Simulation summary

With HSE06 + SOC, we obtain for holes in Ruddlesden–Popper antiperovskite Br$_{3}$Li$_{7}$O$_{2}$ a S at carrier concentration 1e+18 cm⁻³ and T = 600 K of 786 uV/K, a S at carrier concentration 1e+19 cm⁻³ and T = 600 K of 588 uV/K, a S at carrier concentration 1e+20 cm⁻³ and T = 600 K of 390 uV/K and a S at carrier concentration 1e+21 cm⁻³ and T = 600 K of 203 uV/K.

With r2SCAN + SOC, we obtain for holes in Er$_{2}$Ge$_{2}$Mg in P4/mbm, No. 127 (remark: The undoped crystal's own electrons and holes change the coefficient by 10 μV/K or more up to 10²¹ per cm³ at 300 K, up to 10²¹ at 600 K and up to 10²¹ at 900 K, and the second set's often at heavier doping and lower temperature too. Those values hang on the overlap, and on giving electrons and holes the same relaxation time. r2SCAN can close a real gap. In the DFT code and without spin-orbit coupling, HSE06 gives these bands no gap) a S at carrier concentration 1e+18 cm⁻³ and T = 600 K of 4 uV/K, a S at carrier concentration 1e+19 cm⁻³ and T = 600 K of 4 uV/K, a S at carrier concentration 1e+20 cm⁻³ and T = 600 K of 4 uV/K and a S at carrier concentration 1e+21 cm⁻³ and T = 600 K of 3 uV/K.

With HSE06 + SOC, we obtain for holes in LaP5 in P21/m a S at carrier concentration 1e+18 cm⁻³ and T = 600 K of 527 uV/K, a S at carrier concentration 1e+19 cm⁻³ and T = 600 K of 399 uV/K, a S at carrier concentration 1e+20 cm⁻³ and T = 600 K of 215 uV/K and a S at carrier concentration 1e+21 cm⁻³ and T = 600 K of 64 uV/K.

With HSE06 + SOC, we obtain for electrons in Ag2CdSiTe4 in I-42m a S at carrier concentration 1e+18 cm⁻³ and T = 600 K of -335 uV/K, a S at carrier concentration 1e+19 cm⁻³ and T = 600 K of -177 uV/K and a S at carrier concentration 1e+20 cm⁻³ and T = 600 K of -109 uV/K.

Calculations on electrons in CsNa$_{3}$P$_{4}$O$_{12}$·4H$_{2}$O in Imm2, No. 44 with r2SCAN + SOC yield a S at carrier concentration 1e+18 cm⁻³ and T = 600 K of -504 uV/K, a S at carrier concentration 1e+19 cm⁻³ and T = 600 K of -308 uV/K and a S at carrier concentration 1e+20 cm⁻³ and T = 600 K of -131 uV/K.

Calculations on electrons in α-barium borate with r2SCAN + SOC yield a S at carrier concentration 1e+18 cm⁻³ and T = 600 K of -522 uV/K, a S at carrier concentration 1e+19 cm⁻³ and T = 600 K of -326 uV/K and a S at carrier concentration 1e+20 cm⁻³ and T = 600 K of -145 uV/K.

With r2SCAN + SOC, we obtain for holes in Ba$_{2}$Ca$_{2}$OP$_{2}$ in I4/mmm, No. 139 (remark: The undoped crystal's own electrons and holes change the coefficient by 10 μV/K or more up to 10¹⁸ per cm³ at 900 K, and the second set's often at heavier doping and lower temperature too. Those values hang on the gap, and on giving electrons and holes the same relaxation time. r2SCAN usually makes a gap too narrow. HSE06 gives these bands a gap of 1.09 eV) a S at carrier concentration 1e+18 cm⁻³ and T = 600 K of 543 uV/K, a S at carrier concentration 1e+19 cm⁻³ and T = 600 K of 349 uV/K, a S at carrier concentration 1e+20 cm⁻³ and T = 600 K of 178 uV/K and a S at carrier concentration 1e+21 cm⁻³ and T = 600 K of 78 uV/K.

With r2SCAN + SOC, we obtain for electrons in LaSiBO5 in P31 (remark: The electrons are so heavy that they may hop rather than move in bands, which the calculation assumes) a S at carrier concentration 1e+18 cm⁻³ and T = 600 K of -913 uV/K, a S at carrier concentration 1e+19 cm⁻³ and T = 600 K of -715 uV/K, a S at carrier concentration 1e+20 cm⁻³ and T = 600 K of -516 uV/K and a S at carrier concentration 1e+21 cm⁻³ and T = 600 K of -318 uV/K.

With r2SCAN + SOC, we obtain for electrons in Cd$_{2}$Sb$_{2}$Sr in P-3m1, No. 164 (remark: The undoped crystal's own electrons and holes change the coefficient by 10 μV/K or more up to 10¹⁹ per cm³ at 600 K and up to 10¹⁹ at 900 K, and the second set's often at heavier doping and lower temperature too. Those values hang on the gap, and on giving electrons and holes the same relaxation time. r2SCAN usually makes a gap too narrow. HSE06 gives these bands a gap of 0.40 eV) a S at carrier concentration 1e+18 cm⁻³ and T = 600 K of -171 uV/K, a S at carrier concentration 1e+19 cm⁻³ and T = 600 K of -227 uV/K and a S at carrier concentration 1e+20 cm⁻³ and T = 600 K of -81 uV/K.

Calculations on electrons in xenotime YPO4 in I41/amd with r2SCAN + SOC yield a S at carrier concentration 1e+18 cm⁻³ and T = 600 K of -774 uV/K, a S at carrier concentration 1e+19 cm⁻³ and T = 600 K of -576 uV/K, a S at carrier concentration 1e+20 cm⁻³ and T = 600 K of -378 uV/K and a S at carrier concentration 1e+21 cm⁻³ and T = 600 K of -189 uV/K.

Calculations on holes in cesium octafluororhenate(VII) in P4/nmm, No. 129 with r2SCAN + SOC (remark: The holes are so heavy that they may hop rather than move in bands, which the calculation assumes) yield a S at carrier concentration 1e+18 cm⁻³ and T = 600 K of 833 uV/K, a S at carrier concentration 1e+19 cm⁻³ and T = 600 K of 635 uV/K, a S at carrier concentration 1e+20 cm⁻³ and T = 600 K of 436 uV/K and a S at carrier concentration 1e+21 cm⁻³ and T = 600 K of 232 uV/K.

With HSE06 + SOC, we obtain for holes in Ga$_{4}$GeSb$_{2}$Se in I-42m, No. 121 a S at carrier concentration 1e+18 cm⁻³ and T = 600 K of 514 uV/K, a S at carrier concentration 1e+19 cm⁻³ and T = 600 K of 329 uV/K, a S at carrier concentration 1e+20 cm⁻³ and T = 600 K of 164 uV/K and a S at carrier concentration 1e+21 cm⁻³ and T = 600 K of 67 uV/K.

With HSE06 + SOC, we obtain for holes in AsGeP in P2$_{1}$, No. 4 a S at carrier concentration 1e+18 cm⁻³ and T = 600 K of 638 uV/K, a S at carrier concentration 1e+19 cm⁻³ and T = 600 K of 441 uV/K, a S at carrier concentration 1e+20 cm⁻³ and T = 600 K of 252 uV/K and a S at carrier concentration 1e+21 cm⁻³ and T = 600 K of 95 uV/K.

Calculations on electrons in K$_{2}$Mg$_{5}$Sn$_{3}$ in I4/mmm, No. 139 with HSE06 + SOC yield a S at carrier concentration 1e+18 cm⁻³ and T = 600 K of -22 uV/K, a S at carrier concentration 1e+19 cm⁻³ and T = 600 K of -24 uV/K, a S at carrier concentration 1e+20 cm⁻³ and T = 600 K of -37 uV/K and a S at carrier concentration 1e+21 cm⁻³ and T = 600 K of -71 uV/K.

Calculations on holes in Sr(PF6)F in P-1 with r2SCAN + SOC yield a S at carrier concentration 1e+18 cm⁻³ and T = 600 K of 748 uV/K, a S at carrier concentration 1e+19 cm⁻³ and T = 600 K of 550 uV/K, a S at carrier concentration 1e+20 cm⁻³ and T = 600 K of 351 uV/K and a S at carrier concentration 1e+21 cm⁻³ and T = 600 K of 151 uV/K.

Calculations on holes in K2Zr(BO3)2 in R-3m with HSE06 + SOC yield a S at carrier concentration 1e+18 cm⁻³ and T = 600 K of 688 uV/K, a S at carrier concentration 1e+19 cm⁻³ and T = 600 K of 490 uV/K, a S at carrier concentration 1e+20 cm⁻³ and T = 600 K of 293 uV/K and a S at carrier concentration 1e+21 cm⁻³ and T = 600 K of 105 uV/K.